Simulation summary

Compound  Space group  Case  Functional  Result
K2N2F  C2/m, No. 12  (010) face, film thickness 7.6 Å  HSE06  DOS within ~0.2 eV of EF 0.504 states/eV per atom
YS (yttrium monosulfide)  -  slab cut parallel to the (001) plane, approximately 11 Å thick, with Lu on the outermost Y sites  PBEsol+SOC  DOS within ~0.2 eV of EF 0.530 states/eV per atom
MnAlB  C2/m  (010) surface, 7.3 Å film  PBEsol  DOS within ~0.2 eV of EF 0.574 states/eV per atom; spin polarisation in the vicinity of the Fermi level -23.69 %; largest local spin magnetic moment μ_spin 1.919 μB
IrB (iridium monoboride)  P-6m2, No. 187  (11-20) face, film thickness 13.6 Å  SOGGA  DOS within ~0.2 eV of EF 0.444 states/eV per atom
GaCu2La2  P4/mbm, No. 127  -  PBEsol  DOS within ~0.2 eV of EF 0.732 states/eV per atom; modulus of rigidity (Hill average) 20.39 GPa; polycrystalline Young's modulus (Hill) 55.42 GPa; elastic modulus C11 74.16 GPa; elastic modulus C12 56.42 GPa; elastic modulus C13 60.53 GPa
AlAu  P63/mcm, No. 193  (0001) face, film thickness 9.5 Å  HSEsol  DOS within ~0.2 eV of EF 0.253 states/eV per atom
RuCoSrGe2  I-4m2, No. 119  (100) face, film thickness 4.1 Å  PBEsol  DOS within ~0.2 eV of EF 0.963 states/eV per atom; spin polarisation in the vicinity of the Fermi level -38.23 %
Pd7ScAs2  I4/mmm, No. 139  (100) face, film thickness 8.0 Å  r2SCAN+D3(BJ)  DOS within ~0.2 eV of EF 0.423 states/eV per atom
Mo2C  P-31m  (10-10) surface, 18.0 Å film  vdW-DF-cx  DOS within ~0.2 eV of EF 0.746 states/eV per atom
InRh2Ba  P63/mmc, No. 194  (10-10) face, film thickness 8.0 Å  PBEsol  DOS within ~0.2 eV of EF 0.895 states/eV per atom
Ag2BrCl3  Pm, No. 6  2D form, 1 ML  r2SCAN+D3(BJ)  DOS within ~0.2 eV of EF 1.089 states/eV per atom
CuIr  C2/m, No. 12  (100) face, film thickness 17.1 Å  PBEsol  DOS within ~0.2 eV of EF 1.207 states/eV per atom